Calculated properties

Q: What does binary-encounter-Bethe (BEB) theory on Hartree-Fock orbitals with an ωB97M-V threshold give for gaseous Si(SiH3) (name: (silyl)silicon) (remark: not checked against measurements)?
A: The peak total electron-impact ionization cross section is 8.96 Å² and the electron energy at the peak of the ionization cross section is 52 eV.

Q: What does binary-encounter-Bethe (BEB) theory on Hartree-Fock orbitals with an ωB97M-V threshold give for gaseous CF3COMe (name: 1,1,1-trifluoroacetone)?
A: The peak total electron-impact ionization cross section is 9.30 Å².

Q: What does binary-encounter-Bethe (BEB) theory on Hartree-Fock orbitals with an ωB97M-V threshold give for gaseous SbCl2I (name: dichloroiodoantimony) (remark: not checked against measurements)?
A: The peak total electron-impact ionization cross section is 15.2 Å² and the electron energy at the peak of the ionization cross section is 61 eV.

Q: What does binary-encounter-Bethe (BEB) theory on Hartree-Fock orbitals with an ωB97M-V threshold give for gaseous WF3 (name: tungsten trifluoride) (remark: not checked against measurements; Hartree-Fock's electronic state may differ from DFT's; a ground state's spin is unsure)?
A: The peak total electron-impact ionization cross section is 7.48 Å² and the electron energy at the peak of the ionization cross section is 103 eV.

Q: What does binary-encounter-Bethe (BEB) theory on Hartree-Fock orbitals with an ωB97M-V threshold give for gaseous Zr(O)H (name: hydridooxozirconium) (remark: not checked against measurements; Hartree-Fock's electronic state may differ from DFT's)?
A: The peak total electron-impact ionization cross section is 6.98 Å² and the electron energy at the peak of the ionization cross section is 67 eV.

Task: estimate the binary-encounter-Bethe (BEB) theory on Hartree-Fock orbitals with an ωB97M-V threshold result for gaseous PMe2(NHMe) (name: dimethyl(methylamino)phosphine) (remark: not checked against measurements).
Answer: peak total electron-impact ionization cross section 14.5 Å² and electron energy at the peak of the ionization cross section 72 eV

Task: estimate the binary-encounter-Bethe (BEB) theory on Hartree-Fock orbitals with an ωB97M-V threshold result for gaseous GeH2(SMe2) (name: (dimethyl sulfide)dihydridogermanium) (remark: not checked against measurements).
Answer: peak total electron-impact ionization cross section 14.2 Å² and electron energy at the peak of the ionization cross section 62 eV

Task: estimate the binary-encounter-Bethe (BEB) theory on Hartree-Fock orbitals with an ωB97M-V threshold result for gaseous SnBrI (name: bromoiodotin) (remark: not checked against measurements).
Answer: peak total electron-impact ionization cross section 13.6 Å² and electron energy at the peak of the ionization cross section 54 eV